AlRu₁₅CrGe₁₅ (R3) by r²SCAN => volume 14 Å³/atom
AgMnTeO6 (P-31c) by r²SCAN => largest atomic moment 2.45 μB, magnetisation 0.22 T, size of the spin polarisation at Fermi level 100 %, lead of parallel spins over the best other order -52 meV per magnetic atom
MoGeSi (Pnma), (102) face by r²SCAN => surface energy 1.9 J/m2
AlMgIO₆ (P4₂nm) by r²SCAN => formation energy -1.8 eV/atom
Cr₈GaTe₁₆ (P3m1) by r²SCAN+rVV10 (remark: the magnetic order is undecided) => magnetic moment 0.0 μB/atom
Pt₃Ni₅Fe₄ (Cmm2), neutral iron vacancy (V_Fe), under iron-rich conditions by r²SCAN => formation energy 2.0 eV
HfN (P6₃/mmc) by PBEsol => formation energy -1.9 eV/atom [observed: HfN (B1, Fm-3m): formation enthalpy = -88.2 kcal/mol (298 K)]
Mg2FeTi3N6 (C2/m) by r²SCAN => shear modulus 164 GPa, Young's modulus 397 GPa